DFT results

| formula | symmetry | theory | magnetic moment [Bohr magnetons per atom] |
|---|---|---|---|
| ordered BeSe0.5S0.5 | Pna21 | HSE | 0.00 |